According to r²SCAN+rVV10, NiTaTe5 in Cmcm, orthorhombic has a largest principal value of ωp of 4.13 eV and a plasma frequency anisotropy ωp,max/ωp,mid of 1.5.
At the r²SCAN+rVV10 level, La3ZrBi2Sb3 in P63/mcm, hexagonal shows a largest principal value of ωp of 4.79 eV and a plasma frequency anisotropy ωp,max/ωp,mid of 3.2.
At the r²SCAN+rVV10 level, Lu4ReTe2 in I4/mcm shows a largest principal value of ωp of 3.95 eV and a plasma frequency anisotropy ωp,max/ωp,mid of 4.5.
According to r²SCAN+rVV10, NaW3O9 in Pmmm, orthorhombic has a largest principal value of ωp of 3.86 eV and a plasma frequency anisotropy ωp,max/ωp,mid of 1.5.
According to r²SCAN+rVV10, WReTe2 in P-4m2, tetragonal has a largest principal value of ωp of 3.67 eV and a plasma frequency anisotropy ωp,max/ωp,mid of 1.0.
At the r²SCAN+rVV10 level, Zr5FeSn2 in I4/mcm, tetragonal shows a largest principal value of ωp of 3.85 eV and a plasma frequency anisotropy ωp,max/ωp,mid of 2.4.
At the r²SCAN+rVV10 level, CuHf2Te6 in Pm shows a largest principal value of ωp of 6.63 eV and a plasma frequency anisotropy ωp,max/ωp,mid of 8.8.
According to r²SCAN+rVV10, RbMo3O9 in P6/mmm, hexagonal has a largest principal value of ωp of 4.64 eV and a plasma frequency anisotropy ωp,max/ωp,mid of 1.6.
At the r²SCAN+rVV10 level, Th2AlH4 in I4/mcm, tetragonal shows a largest principal value of ωp of 4.03 eV and a plasma frequency anisotropy ωp,max/ωp,mid of 1.3.
According to r²SCAN+rVV10, AgBi6S9 in C2/m, monoclinic has a largest principal value of ωp of 3.23 eV and a plasma frequency anisotropy ωp,max/ωp,mid of 1.3.
According to r²SCAN+rVV10, Y4CI5 in C2/m has a largest principal value of ωp of 2.57 eV and a plasma frequency anisotropy ωp,max/ωp,mid of 2.4.
At the r²SCAN+rVV10 level, RbZr4S8 in I4/m shows a largest principal value of ωp of 2.85 eV and a plasma frequency anisotropy ωp,max/ωp,mid of 3.4.
At the r²SCAN+rVV10 level, AgMo6S8 in R-3 shows a largest principal value of ωp of 1.96 eV and a plasma frequency anisotropy ωp,max/ωp,mid of 1.2.
At the r²SCAN+rVV10 level, Hf3HgN in Cmcm shows a largest principal value of ωp of 5.05 eV and a plasma frequency anisotropy ωp,max/ωp,mid of 1.7.
According to r²SCAN+rVV10, Sr2Pt10H in Cmmm, orthorhombic has a largest principal value of ωp of 5.10 eV and a plasma frequency anisotropy ωp,max/ωp,mid of 1.2.
According to r²SCAN+rVV10, Y10C4I11 in C2/m, monoclinic has a largest principal value of ωp of 2.63 eV and a plasma frequency anisotropy ωp,max/ωp,mid of 5.2.
According to r²SCAN+rVV10, NaLaRhH6 in Pmmm has a largest principal value of ωp of 5.48 eV and a plasma frequency anisotropy ωp,max/ωp,mid of 4.2.
At the r²SCAN+rVV10 level, Ba3Si4 in Immm, orthorhombic shows a largest principal value of ωp of 3.91 eV and a plasma frequency anisotropy ωp,max/ωp,mid of 1.8.
According to r²SCAN+rVV10, ordered Ta0.5Nb0.5Se2S in Pm, monoclinic has a largest principal value of ωp of 7.44 eV and a plasma frequency anisotropy ωp,max/ωp,mid of 2.2.
According to r²SCAN+rVV10, Zr3AuN in I4/mcm, tetragonal has a largest principal value of ωp of 3.09 eV and a plasma frequency anisotropy ωp,max/ωp,mid of 1.2.
At the r²SCAN+rVV10 level, NiBi6Br in Cm, monoclinic shows a largest principal value of ωp of 3.60 eV and a plasma frequency anisotropy ωp,max/ωp,mid of 3.3.
At the r²SCAN+rVV10 level, YAg2 in I4/mmm, tetragonal shows a largest principal value of ωp of 4.77 eV and a plasma frequency anisotropy ωp,max/ωp,mid of 1.0.
According to r²SCAN+rVV10, CrP2 in C2/m, monoclinic has a largest principal value of ωp of 3.03 eV and a plasma frequency anisotropy ωp,max/ωp,mid of 1.7.
At the r²SCAN+rVV10 level, La3Si3Cl2 in C2/m shows a largest principal value of ωp of 2.84 eV and a plasma frequency anisotropy ωp,max/ωp,mid of 2.1.
According to r²SCAN+rVV10, Lu7Te in Cmcm, orthorhombic has a largest principal value of ωp of 3.07 eV and a plasma frequency anisotropy ωp,max/ωp,mid of 2.4.
According to r²SCAN+rVV10, BaSi7 in C2/m, monoclinic has a largest principal value of ωp of 5.38 eV and a plasma frequency anisotropy ωp,max/ωp,mid of 1.6.
According to r²SCAN+rVV10, Y3Hg5 in P-62m, hexagonal has a largest principal value of ωp of 5.69 eV and a plasma frequency anisotropy ωp,max/ωp,mid of 1.5.
At the r²SCAN+rVV10 level, LaPt2B in P6222, hexagonal shows a largest principal value of ωp of 3.29 eV and a plasma frequency anisotropy ωp,max/ωp,mid of 1.3.
At the r²SCAN+rVV10 level, Lu8Te in P-62m shows a largest principal value of ωp of 4.02 eV and a plasma frequency anisotropy ωp,max/ωp,mid of 2.4.
According to r²SCAN+rVV10, Sr3InGeN2 in P21/m, monoclinic has a largest principal value of ωp of 4.43 eV and a plasma frequency anisotropy ωp,max/ωp,mid of 5.8.
According to r²SCAN+rVV10, ThAl2 in P6/mmm, hexagonal has a largest principal value of ωp of 2.20 eV and a plasma frequency anisotropy ωp,max/ωp,mid of 1.0.
According to r²SCAN+rVV10, Ba3ReN3 in P63/m has a largest principal value of ωp of 1.59 eV and a plasma frequency anisotropy ωp,max/ωp,mid of 1.3.